DFT results

Task: estimate the HSE06 on r2SCAN geometries result for an O atom (bonded to 3 In and 1 Zn at 2.05 to 2.25 Å) in a-In–Ga–Zn–O with cation ratio In:Ga:Zn = 4:1:1 (quenched sample no. 6, free of defects) (remark: such values missed their lab check; a learned potential made the glass).
Answer: quadrupole coupling C_Q of ¹⁷O 3.19 MHz

Q: What does HSE06 on r2SCAN geometries give for an O atom (bonded to 2 In and 2 Zn; 2.65 Å from the defect) at an O vacancy (charge +2; the missing O was bonded to 3 In and 1 Zn; nearest metals In at 2.3 Å, In at 2.3 Å, Zn at 2.5 Å, In at 2.5 Å and Ga at 3.4 Å) in a-In–Ga–Zn–O with cation ratio In:Ga:Zn = 3:2:1 (remark: such values missed their lab check; a learned potential made the glass; includes a lasting rearrangement of the glass)?
A: The quadrupole coupling C_Q of ¹⁷O is -2.12 MHz.

Q: What does r2SCAN meta-GGA give for an O atom (bonded to 3 Ga; 2.55 Å from the defect) at an O vacancy with one H 2.8 Å away (charge -1; as H on metal; the missing O was bonded to 3 Ga; the metals nearest to the vacant site are Ga at 1.5 Å, Ga at 1.7 Å, Ga at 2.2 Å, Ga at 3.2 Å and Ga at 3.3 Å) in amorphous In-Ga oxide (In:Ga = 1:5) (remark: such values missed their lab check; a learned potential made the glass; metals trap two of the electrons, and in HSE06 such forms are almost never as stable as charge +1)?
A: The quadrupole coupling C_Q of ¹⁷O is 5.10 MHz and the field-gradient asymmetry η is 0.30.

Task: estimate the LAK on r2SCAN geometries result for an O atom (bonded to 1 Ga and 2 Zn; 2.88 Å from the defect) at an O vacancy holding one H (charge +1; as H on metal; the missing O was bonded to 3 Ga; nearest metals Ga at 1.6 Å, Ga at 2.2 Å, Ga at 2.7 Å, Zn at 3.2 Å and Ga at 3.5 Å) in amorphous Ga-Zn oxide (Ga:Zn = 2:1) (remark: such values missed their lab check; a learned potential made the glass).
Answer: quadrupole coupling C_Q of ¹⁷O 4.48 MHz

Task: estimate the r2SCAN meta-GGA result for an O atom (neighbours Ga at 1.86 Å (which has 5 O), Ga at 1.86 Å (3 O); 3.15 Å from the defect) at an O vacancy (charge 0; the missing O was bonded to 3 Ga; nearest metals Ga at 1.5 Å, Ga at 1.7 Å, Ga at 2.5 Å, Ga at 3.3 Å and Ga at 3.5 Å) in a-In–Ga–Zn–O with cation ratio In:Ga:Zn = 1:4:1 (remark: such values missed their lab check; a learned potential made the glass).
Answer: quadrupole coupling C_Q of ¹⁷O 6.57 MHz and field-gradient asymmetry η 0.40

Q: What does LAK on r2SCAN geometries give for an O atom (bonded to 3 Ga; 3.10 Å from the defect) at an O vacancy (charge +2; the missing O was bonded to 1 In and 2 Ga; nearest metals Ga at 2.1 Å, Ga at 2.4 Å, Ga at 2.8 Å, In at 3.2 Å and Ga at 3.4 Å) in non-crystalline In-Ga oxide of metal composition In:Ga = 1:2 (remark: such values missed their lab check; a learned potential made the glass; includes a lasting rearrangement of the glass)?
A: The quadrupole coupling C_Q of ¹⁷O is 5.90 MHz.

Q: What does LAK on r2SCAN geometries give for an O atom (bonded to 2 In, 1 Ga and 1 Zn; 3.18 Å from the defect) at interstitial H (charge -1; as H on metal; nearest metals In at 1.9 Å, In at 1.9 Å, Ga at 3.2 Å, Ga at 3.3 Å and Ga at 3.3 Å) in amorphous In-Ga-Zn oxide (In:Ga:Zn = 3:1:1) (remark: such values missed their lab check; a learned potential made the glass; usually not the lowest form at this charge)?
A: The quadrupole coupling C_Q of ¹⁷O is 2.45 MHz.

Task: estimate the HSE06 on r2SCAN geometries result for an O atom (bonded to 2 In and 1 Zn; 2.82 Å from the defect) at an O vacancy with one H 3.3 Å away (charge -1; as H on metal; the missing O was bonded to 2 Ga and 1 Zn; the metals nearest to the vacant site are Ga at 1.6 Å, In at 2.0 Å, Ga at 2.2 Å, Zn at 3.3 Å and In at 3.7 Å) in a-In–Ga–Zn–O with cation ratio In:Ga:Zn = 10:1:1 (remark: such values missed their lab check; a learned potential made the glass; it may ionize in a larger cell; metals trap two of the electrons, and in HSE06 such forms are almost never as stable as charge +1; includes a lasting rearrangement of the glass).
Answer: quadrupole coupling C_Q of ¹⁷O -3.60 MHz

Task: estimate the HSE06 on r2SCAN geometries result for an O atom (bonded to 2 In and 2 Zn; 3.58 Å from the defect) at an O vacancy holding two H (charge +2; as one H on metal and a hydroxyl; the missing O was bonded to 3 In and 1 Zn; nearest metals Zn at 1.7 Å, In at 2.0 Å, In at 2.6 Å, In at 3.0 Å and In at 3.6 Å) in non-crystalline In-Zn oxide of metal composition In:Zn = 1:3 (remark: such values missed their lab check; a learned potential made the glass).
Answer: quadrupole coupling C_Q of ¹⁷O -2.12 MHz

Task: estimate the LAK on r2SCAN geometries result for an O atom (bonded to 4 In; 3.61 Å from the defect) at an O vacancy holding one H (charge -1; as H on metal; the missing O was bonded to 2 In and 2 Zn; nearest metals In at 1.7 Å, In at 2.0 Å, Zn at 2.3 Å, Zn at 2.9 Å and Ga at 3.6 Å) in amorphous In-Ga-Zn oxide (In:Ga:Zn = 5:1:3) (remark: such values missed their lab check; a learned potential made the glass; it may ionize in a larger cell; metals trap two of the electrons, and in HSE06 such forms are almost never as stable as charge +1; the sign means little, as η is near 1).
Answer: quadrupole coupling C_Q of ¹⁷O 2.03 MHz

Task: estimate the LAK on r2SCAN geometries result for an O atom (bonded to 4 In; 3.00 Å from the defect) at an O vacancy with one H 2.6 Å away (charge -1; as H on metal; the missing O was bonded to 4 In; the metals nearest to the vacant site are In at 1.8 Å, In at 2.1 Å, In at 2.3 Å, In at 3.0 Å and In at 3.9 Å) in a-In₂O₃ (remark: such values missed their lab check; a learned potential made the glass; it may ionize in a larger cell; metals trap two of the electrons, and in HSE06 such forms are almost never as stable as charge +1).
Answer: quadrupole coupling C_Q of ¹⁷O 3.73 MHz

Q: What does HSE06 on r2SCAN geometries give for an O atom (bonded to 4 In at 2.13 to 2.32 Å) in non-crystalline In-Zn oxide of metal composition In:Zn = 1:1 (quenched sample no. 7, free of defects) (remark: such values missed their lab check; a learned potential made the glass)?
A: The quadrupole coupling C_Q of ¹⁷O is -3.24 MHz.

Task: estimate the r2SCAN meta-GGA result for an O atom (bonded to 3 In and 1 Ga; 2.61 Å from the defect) at interstitial H (charge -1; as a hydroxyl; nearest metals Ga at 2.5 Å, In at 2.5 Å, In at 2.9 Å, In at 2.9 Å and Ga at 2.9 Å) in non-crystalline In-Ga oxide of metal composition In:Ga = 2:1 (remark: such values missed their lab check; a learned potential made the glass; metals trap two of the electrons, and in HSE06 such forms are almost never as stable as charge +1; includes a lasting rearrangement of the glass).
Answer: quadrupole coupling C_Q of ¹⁷O -2.18 MHz and field-gradient asymmetry η 0.55

Task: estimate the HSE06 on r2SCAN geometries result for an O atom (bonded to 1 In and 2 Ga; 2.64 Å from the defect) at an O vacancy holding two H (charge 0; as two H on metals; the missing O was bonded to 2 In, 1 Ga and 1 Zn; nearest metals Zn at 2.1 Å, In at 2.2 Å, Ga at 2.3 Å, In at 2.4 Å and In at 3.3 Å) in amorphous In-Ga-Zn oxide (In:Ga:Zn = 1:2:1) (remark: such values missed their lab check; a learned potential made the glass).
Answer: quadrupole coupling C_Q of ¹⁷O 5.89 MHz

Q: What does LAK on r2SCAN geometries give for an O atom (bonded to 2 In and 2 Zn; 3.13 Å from the defect) at interstitial H (charge -1; as H on metal; nearest metals Zn at 1.8 Å, Zn at 1.8 Å, Zn at 2.5 Å, Zn at 2.7 Å and In at 3.0 Å) in a-In–Ga–Zn–O with cation ratio In:Ga:Zn = 1:1:2 (remark: such values missed their lab check; a learned potential made the glass; usually not the lowest form at this charge)?
A: The quadrupole coupling C_Q of ¹⁷O is 1.80 MHz.

Task: estimate the HSE06 on r2SCAN geometries result for an O atom (bonded to 3 Ga at 1.87 to 1.96 Å) in a-Ga₂O₃ (quenched sample no. 5, free of defects) (remark: such values missed their lab check; a learned potential made the glass).
Answer: quadrupole coupling C_Q of ¹⁷O 5.40 MHz

Task: estimate the r2SCAN meta-GGA result for an O atom (bonded to 2 In, 1 Ga and 1 Zn; 2.69 Å from the defect) at interstitial H (charge -1; as a hydroxyl; nearest metals In at 2.7 Å, Zn at 2.7 Å, Zn at 2.7 Å, Ga at 2.9 Å and Zn at 3.0 Å) in a-In–Ga–Zn–O with cation ratio In:Ga:Zn = 2:1:2 (remark: such values missed their lab check; a learned potential made the glass; metals trap two of the electrons, and in HSE06 such forms are almost never as stable as charge +1; includes a lasting rearrangement of the glass).
Answer: quadrupole coupling C_Q of ¹⁷O 2.43 MHz and field-gradient asymmetry η 0.23

Q: What does r2SCAN meta-GGA give for an O atom (bonded to 2 In and 2 Ga at 1.84 to 2.57 Å) in non-crystalline In-Ga oxide of metal composition In:Ga = 1:1 (quenched sample no. 8, free of defects) (remark: such values missed their lab check; a learned potential made the glass)?
A: The quadrupole coupling C_Q of ¹⁷O is 3.70 MHz and the field-gradient asymmetry η is 0.51.

Q: What does HSE06 on r2SCAN geometries give for an O atom (of a hydroxyl; neighbours Zn at 1.96 Å (which has 4 O), Zn at 1.97 Å (4 O), In at 2.46 Å (5 O); H at 0.973 Å; 0.97 Å from the defect) at interstitial H (charge -1; as a hydroxyl; nearest metals Zn at 2.3 Å, Zn at 2.4 Å, Zn at 2.7 Å, In at 2.7 Å and In at 3.0 Å) in non-crystalline In-Zn oxide of metal composition In:Zn = 2:1 (remark: such values missed their lab check; a learned potential made the glass; it may ionize in a larger cell; metals trap two of the electrons, and in HSE06 such forms are almost never as stable as charge +1)?
A: The quadrupole coupling C_Q of ¹⁷O is -6.27 MHz and the field-gradient asymmetry η is 0.26.

Task: estimate the LAK on r2SCAN geometries result for an O atom (neighbours Ga at 1.85 Å (which has 4 O), Zn at 1.93 Å (4 O), Zn at 2.09 Å (3 O), Zn at 2.13 Å (3 O); 3.22 Å from the defect) at an O vacancy (charge 0; the missing O was bonded to 1 Ga and 3 Zn; nearest metals Zn at 1.5 Å, Zn at 1.6 Å, Zn at 1.9 Å, Ga at 1.9 Å and Zn at 3.7 Å) in non-crystalline Ga-Zn oxide of metal composition Ga:Zn = 1:1 (remark: such values missed their lab check; a learned potential made the glass).
Answer: quadrupole coupling C_Q of ¹⁷O 1.92 MHz and field-gradient asymmetry η 0.81

Task: estimate the LAK on r2SCAN geometries result for an O atom (bonded to 1 In and 2 Ga; 3.71 Å from the defect) at an O vacancy holding one H (charge +1; as H on metal; the missing O was bonded to 2 In and 1 Ga; nearest metals In at 2.1 Å, In at 2.3 Å, Ga at 2.7 Å, Zn at 3.0 Å and Ga at 3.2 Å) in amorphous In-Ga-Zn oxide (In:Ga:Zn = 2:1:3) (remark: such values missed their lab check; a learned potential made the glass; includes a lasting rearrangement of the glass).
Answer: quadrupole coupling C_Q of ¹⁷O 4.59 MHz

Q: What does LAK on r2SCAN geometries give for an O atom (bonded to 4 Zn; 3.62 Å from the defect) at interstitial H (charge -1; as a hydroxyl; nearest metals Zn at 2.4 Å, Zn at 2.4 Å, Zn at 2.6 Å, Zn at 2.8 Å and In at 2.9 Å) in amorphous In-Zn oxide (In:Zn = 1:5) (remark: such values missed their lab check; a learned potential made the glass; it may ionize in a larger cell; metals trap two of the electrons, and in HSE06 such forms are almost never as stable as charge +1)?
A: The quadrupole coupling C_Q of ¹⁷O is 2.07 MHz.

Task: estimate the LAK on r2SCAN geometries result for an O atom (bonded to 2 In and 2 Zn; 3.03 Å from the defect) at an O vacancy with one H 3.7 Å away (charge -1; as H on metal; the missing O was bonded to 2 In and 2 Zn; the metals nearest to the vacant site are Zn at 1.8 Å, In at 2.0 Å, Zn at 2.3 Å, In at 2.7 Å and In at 3.4 Å) in a-In–Ga–Zn–O with cation ratio In:Ga:Zn = 5:1:6 (remark: such values missed their lab check; a learned potential made the glass; it may ionize in a larger cell; metals trap two of the electrons, and in HSE06 such forms are almost never as stable as charge +1).
Answer: quadrupole coupling C_Q of ¹⁷O -1.94 MHz

Q: What does LAK on r2SCAN geometries give for an O atom (bonded to 2 In, 1 Ga and 1 Zn; 3.52 Å from the defect) at interstitial H (charge -1; as a hydroxyl; nearest metals Ga at 2.4 Å, Ga at 2.5 Å, In at 2.6 Å, Ga at 2.8 Å and In at 3.2 Å) in a-In–Ga–Zn–O with cation ratio In:Ga:Zn = 2:3:1 (remark: such values missed their lab check; a learned potential made the glass; the structure isn't a minimum in HSE06; metals trap two of the electrons, and in HSE06 such forms are almost never as stable as charge +1)?
A: The quadrupole coupling C_Q of ¹⁷O is 2.18 MHz.

Q: What does LAK on r2SCAN geometries give for an O atom (bonded to 2 In and 2 Zn; 3.01 Å from the defect) at interstitial H (charge -1; as a hydroxyl; nearest metals Zn at 2.5 Å, In at 2.6 Å, In at 2.7 Å, In at 2.7 Å and In at 2.7 Å) in amorphous InGaZnO4 (cooled at 3 K/ps) (remark: such values missed their lab check; a learned potential made the glass; metals trap two of the electrons, and in HSE06 such forms are almost never as stable as charge +1; includes a lasting rearrangement of the glass)?
A: The quadrupole coupling C_Q of ¹⁷O is -1.15 MHz.

Task: estimate the HSE06 on r2SCAN geometries result for an O atom (bonded to 3 Ga; to 4 Ga without the defect; 3.02 Å from the defect) at an O vacancy (charge 0; the missing O was bonded to 3 Ga and 1 Zn; nearest metals Ga at 1.4 Å, Ga at 1.8 Å, Zn at 2.6 Å, Ga at 2.8 Å and Ga at 3.5 Å) in non-crystalline Ga-Zn oxide of metal composition Ga:Zn = 5:1 (remark: such values missed their lab check; a learned potential made the glass; includes a lasting rearrangement of the glass).
Answer: quadrupole coupling C_Q of ¹⁷O 5.91 MHz

Task: estimate the r2SCAN meta-GGA result for an O atom (of a hydroxyl; neighbours Zn at 2.07 Å (which has 5 O), In at 2.25 Å (5 O), In at 2.26 Å (4 O); H at 0.993 Å; 0.99 Å from the defect) at interstitial H (charge -1; as a hydroxyl; nearest metals Zn at 2.4 Å, Zn at 2.4 Å, Zn at 2.4 Å, Zn at 2.4 Å and In at 2.5 Å) in non-crystalline In-Zn oxide of metal composition In:Zn = 1:2 (remark: such values missed their lab check; a learned potential made the glass; it may ionize in a larger cell; metals trap two of the electrons, and in HSE06 such forms are almost never as stable as charge +1).
Answer: quadrupole coupling C_Q of ¹⁷O -4.58 MHz and field-gradient asymmetry η 0.14

Q: What does LAK on r2SCAN geometries give for an O atom (neighbours Ga at 1.84 Å (which has 4 O), Zn at 1.91 Å (4 O), Zn at 1.96 Å (4 O); 3.57 Å from the defect) at an O vacancy holding one H (charge -1; as H on metal; the missing O was bonded to 2 Ga and 1 Zn; nearest metals Ga at 1.7 Å, Zn at 1.9 Å, Ga at 2.5 Å, Zn at 3.2 Å and Ga at 3.3 Å) in a-In–Ga–Zn–O with cation ratio In:Ga:Zn = 1:3:6 (remark: such values missed their lab check; a learned potential made the glass; it may ionize in a larger cell; metals trap two of the electrons, and in HSE06 such forms are almost never as stable as charge +1)?
A: The quadrupole coupling C_Q of ¹⁷O is 2.84 MHz and the field-gradient asymmetry η is 0.19.

Task: estimate the HSE06 on r2SCAN geometries result for an O atom (bonded to 4 Zn; 3.53 Å from the defect) at an O vacancy holding two H (charge 0; as two H on metals; the missing O was bonded to 1 Ga and 3 Zn; nearest metals Ga at 1.7 Å, Zn at 2.2 Å, Zn at 2.4 Å, Zn at 2.5 Å and Zn at 3.3 Å) in non-crystalline Ga-Zn oxide of metal composition Ga:Zn = 1:2 (remark: such values missed their lab check; a learned potential made the glass; includes a lasting rearrangement of the glass).
Answer: quadrupole coupling C_Q of ¹⁷O 3.16 MHz

Q: What does HSE06 on r2SCAN geometries give for an O atom (bonded to 4 Zn; 3.00 Å from the defect) at an O vacancy holding one H (charge -1; as H on metal; the missing O was bonded to 1 Ga and 2 Zn; nearest metals Ga at 1.6 Å, Zn at 1.7 Å, Zn at 2.3 Å, Zn at 3.1 Å and Zn at 3.2 Å) in amorphous In-Ga-Zn oxide (In:Ga:Zn = 1:1:4) (remark: such values missed their lab check; a learned potential made the glass; metals trap two of the electrons, and in HSE06 such forms are almost never as stable as charge +1)?
A: The quadrupole coupling C_Q of ¹⁷O is -2.19 MHz.

Q: What does r2SCAN meta-GGA give for an O atom (bonded to 1 Ga and 3 Zn; 3.51 Å from the defect) at an O vacancy holding two H (charge 0; as two H on metals; the missing O was bonded to 1 Ga and 3 Zn; nearest metals Ga at 1.6 Å, Zn at 2.1 Å, Zn at 2.2 Å, Zn at 3.0 Å and Zn at 3.5 Å) in non-crystalline Ga-Zn oxide of metal composition Ga:Zn = 1:5 (remark: such values missed their lab check; a learned potential made the glass; includes a lasting rearrangement of the glass)?
A: The quadrupole coupling C_Q of ¹⁷O is 2.19 MHz and the field-gradient asymmetry η is 0.35.